A nearest-neighbor Sn_Ga–Va_Ga pair in zinc-blende gallium monoarsenide [F4̄3m, No. 216] (net spin 1 μB at charge -1 and 0 μB at charge -2) was studied in HSE06 (remark: from an extrapolated curve; such values missed their lab check), where its Franck–Condon energy EFC in final charge state -1, from the ground-state geometry of initial charge state -2 equals 0.14 eV and its electron–phonon coupling strength (Huang–Rhys factor) in charge state -1, from the geometry of charge state -2 equals 12. the reaction Rh(C2H4)2(Cp)* → Rh(cyclo[CCHCHCHCH])(C2H4)2* + H* on Rh(211) precovered with 7.3 CO per nm² (1.78 nm² cell) was studied in harmonic transition-state theory on RPBE//rev-vdW-DF2 (remark: an adsorbate's ring lies on the surface, and has nearly left its metal; an adsorbed state may be short-lived; may be too fast, as any rise to the separated fragments isn't counted; the reactant is unbound in this method, so this means little), where its log10 k_fwd (s⁻¹) at 200 °C equals 8.5, its log10 k_fwd (s⁻¹) at 300 °C equals 9.4 and its log10 k_fwd (s⁻¹) at 400 °C equals 10.0. the reaction H2* + Cl* → HCl* + H* on Si-terminated C54-TiSi2(111) precovered with 10.3 Cl per nm² (1.36 nm² cell) was studied in RPBE//rev-vdW-DF2 (remark: the layer has a lower arrangement that the search missed; the barrier may be far too high, as the path may not begin at the reactant's lowest pose; the surface itself rearranges; may include a further rebuilding of the surface; a lower path, on which other bonds change too, may exist), where its difference in gas-referenced transition-state energy between the covered and clean surfaces (covered − clean) equals 1.63 eV. Within HSE06, interstitial H near the SiO₂/Al₀.₂₅Ga₀.₇₅N interfaces on both polar faces (2.6 Å into the Al0.25Ga0.75N from interface 2, the N face, (000-1), of Al0.25Ga0.75N against SiO2, bonded to 1 N at charge +1, bonded to 3 Al at charge -1, Fermi level at the VBM of Al0.25Ga0.75N, against H2 molecules) (remark: one site in one model; its depth differs with its charge; not checked against measurements) is found to have an E_form(q = -1) of 4.60 eV. the aqueous cleavage of the Si-N bond of SiF3-NHSiH3 (a cluster model of silicon nitride) by OH⁻ (no further explicit waters, etchant at 1 mol/L, associative path) was studied in LC-ωPBE-D3(BJ)/SMD//B3LYP-D4 (remark: this method missed its lab check; the change with temperature is unreliable; with so few waters the barrier may be far off; ωB97M-V's Si-N barriers are far below those from measured etch rates), where its log10 k (Eyring, per bond, k in s⁻¹, 80 °C, 1 M etchant) equals -4.3. Within rev-vdW-DF2, the reaction Si2H6* → 2 SiH3* on Co/Si-terminated CoSi(100) precovered with 1.9 (EtCp) per nm² (1.56 nm² cell) (remark: not checked against measurements; it may split as it lands) is found to have a reaction energy relative to isolated adsorbed species, without coadsorbate interactions of -0.35 eV. the reaction ZrCl4(g) + 4 SiH2I2(g) → ZrSi2(s) + 2 SiCl2(g) + 4 H2(g) + 8 I(g) was studied in optB88-vdW//rev-vdW-DF2 (remark: this method missed its lab check, putting depositions too far uphill), where its electronic energy change of the reaction, ΔE equals 17.24 eV, its free energy of reaction, ΔGr, at 200 °C and a partial pressure of 1 bar for each gas equals 12.60 eV, its free energy of reaction, ΔGr, at 300 °C and a partial pressure of 1 bar for each gas equals 11.66 eV and its free energy of reaction, ΔGr, at 400 °C and a partial pressure of 1 bar for each gas equals 10.73 eV. Within harmonic transition-state theory on optB88-vdW//rev-vdW-DF2, the surface reaction TiF₄(ads) + SiCl₃(ads) → TiF₃(ads) + SiCl₃F(ads) on Si/Ti-terminated Ti₅Si₃(0001) (remark: the same calculation in rev-vdW-DF2 missed its lab check on barriers; the program warned about an electronic state; the barrier may be too low, as DFT didn't follow the whole path; a much lower path may exist) is found to have a log10 of the forward rate constant in s⁻¹ at 200 °C, per site at unit coverages of -3.4, a log10 of the forward rate constant in s⁻¹ at 300 °C, per site at unit coverages of -0.5, a log10 of the forward rate constant in s⁻¹ at 400 °C, per site at unit coverages of 1.5 and a base-10 logarithm of the per-site reverse rate constant in s⁻¹ at 300 °C and unit coverages of 3.6.